Mn8Si (space group P1) by r²SCAN => magnetic moment 0.00 μB per atom
W9C (space group P4/mnc) by r²SCAN => magnetic moment 0.00 μB per atom
W26Ge (space group Im-3m) by r²SCAN => magnetic moment 0.00 μB per atom
Ag2NbO3 (space group P21/c) by r²SCAN+rVV10 => magnetic moment 0.00 μB per atom